{"compound": "CsVCl6", "space_group": "F-43m, #216", "method": "SevenNet-0 (machine-learned potential)", "θD^el [K]": 106.6}
{"compound": "MgGa2Te4", "space_group": "Ama2", "method": "PBEsol", "θD^el [K]": 176.0}
{"compound": "Ga4In3N7", "space_group": "R3m, #160", "method": "PBEsol", "θD^el [K]": 470.5}
{"compound": "Mg2Hg2ZnTe5", "space_group": "I-4m2, #119", "method": "PBEsol", "θD^el [K]": 162.2}
{"compound": "GeZrO3", "space_group": "R3m, #160", "method": "r²SCAN", "θD^el [K]": 408.3}
{"compound": "VWB4", "space_group": "Pmma", "method": "PBEsol", "θD^el [K]": 740.5}
{"compound": "hcp lanthanum", "space_group": "P63/mmc, #194", "measured": "La (hexagonal, P63/mmc): Debye temperature = 135 K", "method": "HSE06", "θD^el [K]": 135.5}
{"compound": "Ba7Y3O2", "space_group": "Cmmm", "system": "on the lattice of Ba7In3O2", "method": "r²SCAN", "θD^el [K]": 149.1}
{"compound": "Sc4SbTe3", "space_group": "Pmm2, #25", "method": "PBEsol", "θD^el [K]": 298.7}
{"compound": "ZrTiNi2Si2", "space_group": "P-4m2, #115", "method": "r²SCAN", "θD^el [K]": 546.3}
{"compound": "SrLa2HfO6", "space_group": "R-3", "method": "r²SCAN", "θD^el [K]": 372.6}
{"compound": "Al5P2As3", "space_group": "Imm2", "method": "MACE-MPA-0 (machine-learned potential)", "θD^el [K]": 414.8}
{"compound": "MnFe8Pt3", "space_group": "P2/m, #10", "method": "PBEsol", "remark": "not the ground state", "θD^el [K]": 293.5}
{"compound": "CaSnC2O6", "space_group": "R-3", "method": "LDA", "θD^el [K]": 380.9}
{"compound": "MgCdZnSe3", "space_group": "Imm2, #44", "method": "r²SCAN", "θD^el [K]": 231.4}
{"compound": "Y2CrAlO6", "space_group": "P4/mmm", "method": "r²SCAN", "remark": "not the ground state", "θD^el [K]": 729.6}
{"compound": "barium ruthenate", "space_group": "P21/m, #11", "system": "on the lattice of SrRuO3", "method": "r²SCAN", "θD^el [K]": 445.2}
{"compound": "SrMgAl4", "space_group": "P6/mmm", "method": "PBEsol", "θD^el [K]": 356.6}
{"compound": "CaLaPd2Si4", "space_group": "Amm2, #38", "method": "PBEsol", "θD^el [K]": 361.4}
{"compound": "Mo2VTe4", "space_group": "P-1", "method": "PET-OMat-S (machine-learned potential)", "θD^el [K]": 265.3}
{"compound": "KAuSe2O8", "space_group": "P-1, #2", "method": "PBEsol", "θD^el [K]": 145.5}
{"compound": "ScAuGa", "space_group": "C2/m, #12", "method": "PET-OMAD-S (machine-learned potential)", "θD^el [K]": 255.4}
{"compound": "GaAl4As4Sb", "space_group": "Imm2, #44", "method": "MACE-MPA-0 (machine-learned potential)", "θD^el [K]": 320.0}
{"compound": "Rh4NiAgAl6", "space_group": "C2/m, #12", "method": "r²SCAN", "θD^el [K]": 394.1}